Calculated properties

1. wurtzite InSb in P63mc, Cd substituting for In, 6.25% Cd: r²SCAN unit-cell parameter a 4.617 Å, lattice parameter c 7.604 Å, average of the 4 shortest interatomic distances from the doping site 2.810 Å, relative change in volume per atom -0.497 %